DFT results

Compound, Symmetry, System, Theory, Result
NiPt3Si4, "P21/m, #11", "(010)-oriented surface, 5.3 Å film", r2SCAN, electronic density of states near the Fermi level (within about 0.2 eV) 0.422 states/eV per atom
Au9HgSn2, C2, "(100) surface, 13.1 Å film", PBE, electronic density of states near the Fermi level (within about 0.2 eV) 0.303 states/eV per atom
ZnCoAsBr, "R3m, #160", "(11-20)-oriented surface, 3.5 Å film", LDA, electronic density of states near the Fermi level (within about 0.2 eV) 0.638 states/eV per atom
NiZrSi2, "Pmn21, #31", -, LDA, electronic density of states near the Fermi level (within about 0.2 eV) 0.283 states/eV per atom
Fe3Sn, P63/mmc, "(0001) surface, 8.5 Å film", PBEsol, electronic density of states near the Fermi level (within about 0.2 eV) 0.753 states/eV per atom; spin polarization near the Fermi level -29.78 %; maximum atom-resolved spin moment 2.371 μ_B
delta-Ni3Nb, -, -, r2SCAN, electronic density of states near the Fermi level (within about 0.2 eV) 0.623 states/eV per atom
In6CuAg, "C2/m, #12", "(110)-oriented surface, 3.9 Å film", r2SCAN, electronic density of states near the Fermi level (within about 0.2 eV) 0.433 states/eV per atom
niobium diantimonide, "C2/m, #12", "(010)-oriented surface, 3.6 Å film", PBEsol, electronic density of states near the Fermi level (within about 0.2 eV) 0.702 states/eV per atom
yttrium nickel borocarbide, "I4/mmm, #139", "(100)-oriented surface, 3.5 Å film", PBE, electronic density of states near the Fermi level (within about 0.2 eV) 0.550 states/eV per atom
Cu3Se2, P-421m, -, PBE, electronic density of states near the Fermi level (within about 0.2 eV) 0.854 states/eV per atom
AlMgB4, "Immm, #71", "(100)-oriented surface, 6.1 Å film", PBEsol, electronic density of states near the Fermi level (within about 0.2 eV) 0.292 states/eV per atom
cadmium, -, "film, in (001) orientation,, about 11 Å thick", optB86b-vdW, electronic density of states near the Fermi level (within about 0.2 eV) 0.409 states/eV per atom